First-principles data

r2SCAN+rVV10 predicts that Ba5In2As6 (Pbam) has an electron effective mass m$_e$* along the c direction of 0.21 mₑ, an electron effective mass m$_e$* along the b direction of 0.32 mₑ and an electron mass parallel to the a-axis of 1.6 mₑ.